[r2SCAN] AlMg5Pt6 (Immm, orthorhombic), point defect Au_Pt (13-fold site), 1/12 substitution: electronic DOS in a window of about ±0.4 eV centered on the Fermi energy = 0.210 states/eV per atom
[r²SCAN+rVV10] WRhPtNi (I-4m2): electronic DOS in a window of about ±0.4 eV centered on the Fermi energy = 0.682 states/eV per atom
[HSE06] SrCoGe2 (R-3m): electronic DOS in a window of about ±0.2 eV centered on the Fermi energy = 0.266 states/eV per atom, electron spin polarization in an energy window around E_F = -10.81 %, largest local magnetic moment (spin contribution) = 1.266 μ_B
[PBEsol] AuGaS2 (R-3m), (11-20) surface, 3.6 Å film: IP = 6.15 eV
[PBEsol] MgHfAs2 (R-3m), (11-20) surface, 11.4 Å film: calculated E_g = 0.00 eV
[HSE06] NiO6PbSr3 (R-3c, rhombohedral), point defect Se_O, 1/24 substitution: calculated max. energy gap near E_F = 1.897 eV, calculated highest occupied to lowest unoccupied eigenvalue gap = 1.897 eV, cell spin magnetic moment = 8 μ_B, largest local magnetic moment (spin contribution) = 1.706 μ_B
[LDA] Ti4Co (I4/m), (100) surface, 10.5 Å film: calculated E_g = 0.00 eV
[MGGAC] (110) As2CdGeRb surface (P-1, triclinic), 12.5-Å-thick slab: IP = 3.99 eV
[r²SCAN+D3(BJ)-ATM] Ba5O6Sr (C2/m, monoclinic): formation energy per atom = -2.84 eV atom⁻¹
[HSE06] (100) BLiMgN2 surface (I-4m2, tetragonal), 11.3-Å-thick slab: calculated E_g = 3.64 eV
[PBEsol] Ir2NiO6 (P42/mnm), (001) surface, 13.9 Å film: workfunction = 5.87 eV
[r²SCAN+rVV10] (110) Br6CrCs2K surface (Fm-3m, cubic), 11.8-Å-thick slab: CBM depth below vacuum = 4.33 eV
[MACE-MPA-0+D3(BJ) (machine-learned potential)] Hf3SSe7Sn (P3m1, trigonal), point defect Vac_Se^{0} (site 3 of 7), supercell size: 36 atoms, reference: pure elements: E_f = 3.21 eV
[HSE06] BaPdInSn2 (I4mm), (100) surface, 7.3 Å film (remark: doubtful: it includes the strain energy of another functional's geometry): surface energy = 0.67 J/m2
[r²SCAN+SOC] HfMgZn11 (P-1, triclinic), point defect Cd_Zn (site 5 of 7), 1/22 substitution: electronic DOS in a window of about ±0.4 eV centered on the Fermi energy = 0.222 states/eV per atom
[HSEsol] (001) TiV3 surface (Cmcm, orthorhombic), 6.3-Å-thick slab: workfunction = 4.84 eV
[HISS+SOC] (110) IrNiScTi surface (F-43m, cubic), 8.8-Å-thick slab (remark: doubtful: it includes the strain energy of another functional's geometry): surface energy = 1.60 J/m2
[r2SCAN] Pt3NiAl4 (P4/mmm): unit-cell edge length a = 5.914 angstrom, cell length c = 3.151 angstrom
[r²SCAN+rVV10] (110) AlGa2Ni3 surface (P4/mmm, tetragonal), 6.1-Å-thick slab: surface energy = 1.65 J/m2
[HSE12] (10-10) CdCl6Sn surface (R-3, rhombohedral), 9.0-Å-thick slab: CBM depth below vacuum = 5.51 eV
[HSE06] TaW4Mo (P-3m1), (11-20) surface, 11.2 Å film: electronic DOS in a window of about ±0.2 eV centered on the Fermi energy = 0.480 states/eV per atom
[LDA] Br6CdMn2 (C2/m, monoclinic), 2D form, 2 ML: calculated E_g = 1.64 eV
[PET-OMAD-S (machine-learned potential)] BaIn3Bi (I4mm): C11 = 19.04 GPa, C12 = 39.98 GPa, C13 = 32.13 GPa, C33 = 39.50 GPa, C44 = -2.63 GPa
[mBJ] FFr2H3Ni (Fmm2, orthorhombic): effective mass of electrons = 2.76 m_0